CsLiHgSe₂ (I-4m2); r2SCAN+rVV10; in-plane (ab) hole effective mass: 1.4 m0; hole effective mass along [001]: 0.58 m0
Na₃CeU₂N₆ (C2/m); r2SCAN; effective mass of holes in a direction inclined at 21° to [10−1]: 17 m0; effective mass of holes in the b direction: 41 m0
K3HSe2O8 (C2/c); r2SCAN; hole effective mass along [001]: 3.4 m0; effective mass of holes in the b direction: 3.9 m0
Cs₄PbO₃ (P2₁); r2SCAN+rVV10; effective mass of holes in the b direction: 8.1 m0; hole effective mass at 2 degrees from the direction perpendicular to the bc plane: 16 m0; hole effective mass at 2° from the c axis: 46 m0
BaP3 (C2/m); r2SCAN; effective mass of holes in the b direction: 0.41 m0; effective mass of holes in a direction inclined at 18° to [101]: 2.2 m0; hole effective mass along [10−1]: 8.5 m0
KVO(AsO₄) (Pna2₁); r2SCAN+U; hole effective mass along [001]: 12 m0; hole mass along the a-axis: 18 m0; effective mass of holes in the b direction: 29 m0
Cs2ZnGeS4 (Fddd); r2SCAN+rVV10; hole mass along the a-axis: 1.8 m0; effective mass of holes in the b direction: 4.3 m0; hole effective mass along [001]: 18 m0
La2Ti2O7 (P21); r2SCAN; hole mass along the a-axis: 5.1 m0; effective mass of holes in the b direction: 6.8 m0; m_h* (⊥ ab plane): 8.2 m0
ThPuCl6 (R-3); r2SCAN+rVV10; in-plane (ab) hole effective mass: 9.9 m0; hole effective mass along [001]: 20 m0
SnTe2 (I-42d); r2SCAN+rVV10; in-plane (ab) hole effective mass: 0.60 m0; hole effective mass along [001]: 0.44 m0
ZrCl2 (P-1); r2SCAN+rVV10; effective mass of holes in a direction inclined at 14° to [01−1]: 2.2 m0; effective mass of holes in a direction inclined at 13° to [011]: 2.6 m0; m_h* normal to the bc plane: 40 m0
Cs2KSn2Cl7 (I4/mmm); r2SCAN+rVV10; in-plane (ab) hole effective mass: 0.17 m0